Compound & Space group & Case & Method & Specific surface energy [J m-2] \\
\hline
trigonal ordered In0.5Ga0.5N & P3m1, #156 & (11-20)-oriented surface, slab thickness = 8.4 Å & PET-MAD-S 1.6 (machine-learned potential) & 1.4 \\